{"formula": "Ga2PAs", "sg": "P3m1", "case": "-2% biaxial strain in the (10-10) plane", "xc": "HSE06@PBE", "theoretical Eg (direct) [eV]": 1.411, "expt.": "GaP0.5As0.5 (alloy, F-43m): smallest direct gap 2.04 eV (polycrystal, 1e+17 carriers per cm³, 300 K, electroreflectance)"}
{"formula": "ordered In0.4Al0.6As", "sg": "C2", "case": "-2% (001) biaxial strain", "xc": "HSE06@PBE", "theoretical Eg (direct) [eV]": 1.560}
{"formula": "K3TaNb2O9", "sg": "Amm2", "case": "+4.5% biaxial strain in (100), no Poisson relaxation", "xc": "PBE0@PBE", "theoretical Eg (direct) [eV]": 5.607}
{"formula": "InAlSe3", "sg": "R-3c", "case": "at 8 GPa", "xc": "LDA", "remark": "doubtful: the gap is so narrow that the bands may be crossed or inverted", "theoretical Eg (direct) [eV]": 0.030}
{"formula": "Na2NiO2", "sg": "Immm", "case": "uniaxially strained by +3% along [100]", "xc": "GW (G0W0 from PBE)", "theoretical Eg (direct) [eV]": 2.498}
{"formula": "SbI3", "sg": "P63", "xc": "GLLB-SC", "theoretical Eg (direct) [eV]": 2.988, "expt.": "SbI3 (R-3): band gap 2.3 eV"}
{"formula": "Cs2CaH2Cl2", "sg": "P4/mmm", "case": "on the lattice of Rb2CaH2Cl2", "xc": "HSE06", "theoretical Eg (direct) [eV]": 5.136}
{"formula": "Sc2InGaN4", "sg": "P3m1", "xc": "PBEsol", "theoretical Eg (direct) [eV]": 1.304}
{"formula": "Li2Si2O5", "sg": "Ccc2", "case": "+1% (001) biaxial strain", "xc": "HSE06@PBE", "theoretical Eg (direct) [eV]": 7.143}
{"formula": "MnSiN2", "sg": "Pna21", "case": "-0.5% (010) biaxial strain", "xc": "LAK", "theoretical Eg (direct) [eV]": 3.032}
{"formula": "Sc5Al3N8", "sg": "Pm", "case": "-2.4% biaxial strain in the (001) plane", "xc": "PBE", "theoretical Eg (direct) [eV]": 0.341}
{"formula": "tetragonal SrZrO3", "sg": "I4/mcm", "xc": "PBEsol+U", "theoretical Eg (direct) [eV]": 3.733}